Simulation summary

According to r2SCAN+rVV10, a C atom (bonded to 2 H and 2 C; C-C 1.51 to 1.52 Å) of intact adsorbed BuSH on O-covered Mo(110) (0.50 ML, threefold sites, 2×1) (areal coverage of 0.89 per square nanometer) (remark: at best metastable, as a reacted form is lower) has a shortest bond length C-H of 1.10 Å, a longest bond length C-H of 1.11 Å and a height above the adsorbate-free surface's top heavy atom of 2.2 Å.
According to HSE06 on r2SCAN geometries, an O atom (bonded to 1 Ga and 3 Zn; 3.44 Å from the defect) at interstitial H (charge +1; as a hydroxyl; nearest metals Zn at 2.2 Å, Ga at 2.4 Å, Zn at 2.6 Å, Zn at 2.7 Å and In at 2.7 Å) in amorphous InGaZnO4 quenched at 270 K/ps (remark: such values missed their lab check; a learned potential made the glass) has a quadrupole coupling C_Q of ¹⁷O of -1.29 MHz.
According to r²SCAN, an O atom (bonded to 3 Ga and 1 Zn; 3.13 Å from the defect) at an O vacancy (charge +2; the missing O was bonded to 2 In and 1 Zn; nearest metals In at 2.2 Å, In at 2.5 Å, Zn at 2.7 Å, Ga at 3.4 Å and Ga at 3.5 Å) in amorphous InGaZnO_x (In/Ga/Zn molar ratio 1/3/2) (remark: not checked against measurements; a learned potential made the glass; includes a lasting rearrangement of the glass; without the cell's charged background, about 0.2 eV higher per unit of positive charge; with the core hole its sign may differ) has an initial-state O 1s binding-energy shift (relative to its element's mean in the defect-free film) of 0.20 eV and an initial-state O 1s binding-energy shift (relative to the same atom without the defect) of 0.26 eV.
According to r2SCAN ΔSCF on r2SCAN+rVV10 geometries, a C atom (bonded to 3 H and C) of intact adsorbed EtOH on bare CoSi2(111), ending in a Si-Co-Si trilayer (coverage 0.91 per nm²) (remark: not checked against measurements; the hole is probably overscreened in this small cell) has a core-level C 1s binding-energy shift (relative to C bonded to 3 H and C in gaseous EtOH, after adding the adsorbate-free surface's work function) of 0.11 eV and a final-state (screening) part of the C 1s shift (relative to C bonded to 3 H and C in gaseous EtOH, after adding the adsorbate-free surface's work function) of -1.83 eV.
According to r²SCAN, amorphous In-Ga-O (In:Ga = 3:1) (remark: a learned potential made the glass) has a share of linked metal-oxygen polyhedra that share a corner of 71 %, a share of linked metal-oxygen polyhedra that share an edge of 28 % and a share of linked metal-oxygen polyhedra that share a face of 1 %.
At the RPBE//rev-vdW-DF2 level, the Langmuir–Hinshelwood reaction Pt(CH3)2(CO)2* + H* → Pt(CH3)(CO)2* + CH4* on the Si termination of PtSi(011) (axis convention b < a < c) (remark: this method puts whole depositions too far uphill) shows a reaction energy (each species adsorbed separately) of -0.61 eV.
According to RPBE//rev-vdW-DF2, the reaction NO* → N* + O* on Al-terminated Al3Ta(110) has an activation barrier from the adsorbed reactant of 0.31 eV.
According to transition-state theory on rev-vdW-DF2//r2SCAN+rVV10, the reaction O-Hf(C5H5)(NMe2)2* + H2O → O-Hf(C5H5)(NMe2)(OH)* + HNMe2 (co-reactant's ligand exchange; following O-H* + HfCp(NMe2)3 → O-Hf(C5H5)(NMe2)2* + HNMe2; the grafted Hf is bonded to two O and one OH of the surface) on hydroxylated HfO2 (monoclinic) (001), 7.6 bridging OH/nm^2 (1.06 nm² surface cell) (remark: r2SCAN+rVV10 missed its lab check on barriers; a higher saddle may lie on the way; the barrier may be largely the molecule's release from another site) has a log10 of the rate constant of crossing the barrier in s⁻¹ (from the adsorbed state, 300 °C) of 5.0 and a log10 of the rate constant of crossing the barrier in s⁻¹ (from the adsorbed state, 400 °C) of 6.1.
At the PBE0-D3(BJ)//ωB97X-D3(BJ) level, the gas-phase dissociative electron attachment e⁻ + In(CH2Ph)Cl2 → In(CH2Ph)Cl⁻ + Cl (remark: not checked against measurements) shows a thermochemical threshold energy at 0 K of 1.38 eV.
According to optB88-vdW//rev-vdW-DF2, CH2C(CH2)CH2O* + O* -> CH2C(CH2)CHO* + OH* on Ru (0001) (remark: the same calculation in rev-vdW-DF2 missed its lab check) has an activation barrier from the separately adsorbed reactants of 1.52 eV.
At the B2GP-PLYP-D3(BJ)//ωB97X-D3(BJ) level, gaseous ZnCl(dmp) (name: chloro(3-dimethylaminopropyl)zinc) (remark: not checked against measurements) shows a vertical ionization energy of 8.73 eV and an adiabatic ionization energy of 7.89 eV.
At the TASK level, near-interfacial V_O in an amorphous HfO2/In2O3 bilayer, both layers amorphous (depth in a-In2O3 = 6.5 Å, relative to interface 1) (remark: one site in one model; the glass itself may hold the carrier; a lower structure may be missing; the same calculation in HSE06 missed its lab check) shows a transition level above valence band of amorphous In2O3 (+2/0) of 1.97 eV.
According to PBE0-D3(BJ)//ωB97X-D3(BJ), gaseous HfCpH (name: (cyclopentadienyl)hydridohafnium) (remark: not checked against measurements; a ground state's spin is unsure; a structure keeps a stray imaginary mode) has a vertical ionization energy of 6.57 eV, an adiabatic ionization energy of 6.09 eV, a vertical electron affinity of 0.33 eV and an adiabatic electron affinity of 0.36 eV.
At the CCSD(T)//ωB97X-D3(BJ) level, the electron-induced heterolysis Bi(SH)3 → Bi(SH)2⁺ + SH⁻ in the gas phase (remark: not checked against measurements) shows a thermochemical threshold energy at 0 K of 7.30 eV.
According to r2SCAN+rVV10, the reaction O-H* + SiMe3(NMe2) → O-SiMe3* + HNMe2 (SiMe3(NMe2) = (dimethylamino)trimethylsilane) on amorphous TiO2 with 4.1 OH/nm² (1.46 nm² supercell) (remark: this method missed its lab check on barriers; one patch of a glass that a learned potential made) has an activation barrier (from the adsorbed state) of 0.41 eV and a transition-state energy (relative to the separated reactants) of -0.81 eV.
According to optB88-vdW//rev-vdW-DF2, the reaction NH* → H* + N* on Al/Ni-terminated NiAl(110) precovered with 10.7 O per nm² (surface cell area 0.94 nm²) (remark: not checked against measurements; the surface itself rearranges; the layer rearranges into a higher form than its reference, and a lower one may exist) has a reaction energy (each species adsorbed separately) of 0.15 eV.
At the r²SCAN level, an O atom (bonded to 2 In, 1 Ga and 1 Zn; 2.95 Å from the defect) at an O vacancy holding one H (charge +1; as H on metal; the missing O was bonded to 2 In and 2 Zn; nearest metals Zn at 1.8 Å, Zn at 1.9 Å, In at 2.0 Å, In at 2.6 Å and In at 3.7 Å) in amorphous InGaZnO_x (In/Ga/Zn molar ratio 4/2/3) (remark: such values missed their lab check; a learned potential made the glass) shows a quadrupole coupling C_Q of ¹⁷O of -2.38 MHz and a field-gradient asymmetry η of 0.76.
At the ωB97M-V//ωB97X-D3(BJ) level, the gas-phase dissociative electron attachment e⁻ + 1,3-C4H6 → CH2CHCCH2 + H⁻ (parent molecule: 1,3-butadiene) (remark: not checked against measurements) shows a thermochemical threshold energy at 0 K of 3.44 eV.
At the rev-vdW-DF2 level, CHNH on N/Ti-terminated TiN(100) shows a shortest bond from adsorbate C to surface Ti of 2.24 Å, a shortest bond from adsorbate N to surface Ti of 2.21 Å, a C-H bond length within the adsorbate of 1.11 Å, a C-N bond length within the adsorbate of 1.30 Å and a N-H bond length within the adsorbate of 1.03 Å.
According to scalar-relativistic r2SCAN, the Ba + Tl system (two neutral atoms in free space) (for the lowest-energy unrestricted determinant found) has a net number of unpaired spins (1.6 Å apart) of 1, a net number of unpaired spins (1.8 Å apart) of 1, a net number of unpaired spins (2 Å apart) of 1, a net number of unpaired spins (2.2 Å apart) of 3, a net number of unpaired spins (2.4 Å apart) of 3 and a net number of unpaired spins (2.6 Å apart) of 3.
According to HSE06, a V(N) center in w-AlN (lowest-energy structure taken separately for each charge) (remark: not checked against measurements) has a lowest principal value of the elastic dipole (positive if it expands the crystal) (charge +1, Fermi level at the valence band top) of -3.8 eV, a middle principal value of the elastic dipole (positive if it expands the crystal) (charge +1, Fermi level at the valence band top) of -3.8 eV and a highest principal value of the elastic dipole (positive if it expands the crystal) (charge +1, Fermi level at the valence band top) of 4.7 eV.
At the r2SCAN on HSE06 geometries level, an As(N) center in wurtzite GaN (space group #186) (charge +1, spin 1/2, about C1 symmetry, nucleus: Ga with 3 N at 1.92 to 1.93 Å and 1 As at 2.28 Å, 2.28 Å from the atom with the most spin) shows a quadrupole coupling eQVzz/h of ⁶⁹Ga of 13.4 MHz and a net spin on the atom (in its Voronoi cell) of 0.003 electrons.
According to r2SCAN-D4//ωB97X-D3(BJ), MoCl(g) + e⁻ → Mo⁻(g) + Cl(g) (remark: not checked against measurements) has a thermochemical threshold energy at 0 K of 3.44 eV.
According to harmonic transition-state theory on r2SCAN+rVV10//rev-vdW-DF2, bond scission in CCHC* to give CHC* and a carbon adatom on Rh(111) with a pre-existing oxygen adlayer of 13.9 atoms per nm² (surface cell area 1.01 nm²) (remark: the same calculation in rev-vdW-DF2 missed its lab check on clean surfaces' barriers; the surface itself rearranges; the layer rearranges into a higher form than its reference, and a lower one may exist; an adsorbed state may be short-lived; the saddle has no imaginary mode on a rigid slab; the barrier may be too low, as DFT didn't follow the whole path; the slab's lower magnetic state isn't used) has a log10 of the forward rate constant in s⁻¹ (200 °C) of -12.1, a log10 of the forward rate constant in s⁻¹ (300 °C) of -7.6 and a log10 of the forward rate constant in s⁻¹ (400 °C) of -4.4.
According to LAK on r2SCAN geometries, an O atom (bonded to 3 In and 1 Zn; 3.38 Å from the defect) at interstitial H (charge -1; as a hydroxyl; nearest metals In at 2.5 Å, Zn at 2.6 Å, In at 2.7 Å, In at 2.9 Å and In at 2.9 Å) in amorphous In-Zn-O with In:Zn = 2:1 (remark: such values missed their lab check; a learned potential made the glass; it may ionize in a larger cell; metals trap two of the electrons, and in HSE06 such forms are almost never as stable as charge +1; includes a lasting rearrangement of the glass) has a quadrupole coupling C_Q of ¹⁷O of 3.62 MHz.
At the HSE06 level, the asymmetric Σ3 (441)/(225) tilt boundary about [1-10] in rock-salt-structured MgO (remark: not checked against measurements) shows a work of separation of 3.62 J/m².
At the r2SCAN ΔSCF on r2SCAN+rVV10 geometries level, a surface Al atom (bonded to 2 F and 2 O; 1.6 Å below the surface's top heavy atom; one of 7 alike) of fluorinated α-Al2O3(0001), with 5.1 terminal F and 5.1 bridging F per nm² (remark: its lab check passed, but had no case like this; its calibration, in a metal, may not carry over) shows a core-level Al 2p3/2 binding energy (from the vacuum level, calibrated to one measured line) of 82.83 eV.
According to RPBE + defect scattering theory, a Mn(Ru) center in cubic RuAl (space group #221) (remark: not checked against measurements; the functionals differ widely) has a residual resistivity in the dilute limit of 4.10 μΩ cm per at.%.
According to r2SCAN+rVV10 on r2SCAN geometries, cleavage through a sheet of Os on Al sites in the (111) plane of Al (space group Fm-3m) (3.63 Os per nm² or 1 per 4 primitive cells of the plane, neutral cell, cut between atomic planes 2.30 Å apart) (remark: not checked against measurements) has a change in the rigid work of separation per Os atom (from the pure crystal's) of 0.88 eV, a peak traction (in rigid separation, estimated at r2SCAN's peak opening) of 18.1 GPa and a relative change in the peak traction (from the pure crystal's, estimated at r2SCAN's peak opening) of 29.0 %.
According to B2GP-PLYP-D3(BJ)//ωB97X-D3(BJ), gaseous CoOCl⁺ (quartet, cation of: chlorooxocobalt) (remark: a ground state's spin is unsure; spin-contaminated; an electronic state is unsure) has an electronic energy of the sextet relative to the quartet of -0.60 eV.
According to HSE06-D3(BJ)//r2SCAN+rVV10, the reaction N-H* + SiMe3(NEt2) → N-SiMe3* + HNEt2 (first ligand exchange) on β-Si3N4(0001) with 6.0 NH2 and 6.0 NH per nm² (1.50 nm² cell) (remark: r2SCAN+rVV10 missed its lab check on barriers; a higher saddle may lie on the way) has an activation barrier (from the adsorbed state) of 1.80 eV and a transition-state energy (relative to the separated reactants) of 1.12 eV.
According to r²SCAN, a Hf(Ga) center in zinc-blende GaP (space group #216) has a distance from the Hf atom to its nearest neighbour, P (charge +1) of 2.48 Å, a displacement of the Hf atom from the lattice site (charge +1) of 0.11 Å, a distance from the Hf atom to its nearest neighbour, P (charge 0) of 2.46 Å, a displacement of the Hf atom from the lattice site (charge 0) of 0.06 Å, a distance from the Hf atom to its nearest neighbour, P (charge -1) of 2.45 Å and a displacement of the Hf atom from the lattice site (charge -1) of 0.02 Å.